NaCl-type ScS / a learned potential, harmonic, on a structure that the potential relaxed and DFT didn't / lowest Γ-point optical phonon frequency from a machine-learned potential (negative if imaginary) 339 1/cm / highest zone-centre mode wavenumber from an ML force field neglecting LO/TO splitting 339 1/cm / lowest vibrational wavenumber among modes that double the unit cell (machine-learned force field, negative when imaginary) 91 1/cm / largest imaginary phonon frequency from a machine-learning potential (given as negative, 0 if none) 0 1/cm / maximum phonon frequency (machine-learning potential) 350 1/cm / mean phonon frequency ⟨ω⟩ (MLIP) 231 1/cm
chalcopyrite MgSiP2 / a learned potential, harmonic, on a structure that the potential relaxed and DFT didn't / lowest Γ-point optical phonon frequency from a machine-learned potential (negative if imaginary) 129 1/cm / highest zone-centre mode wavenumber from an ML force field neglecting LO/TO splitting 496 1/cm / lowest vibrational wavenumber among modes that double the unit cell (machine-learned force field, negative when imaginary) 86 1/cm / largest imaginary phonon frequency from a machine-learning potential (given as negative, 0 if none) 0 1/cm / maximum phonon frequency (machine-learning potential) 538 1/cm / mean phonon frequency ⟨ω⟩ (MLIP) 302 1/cm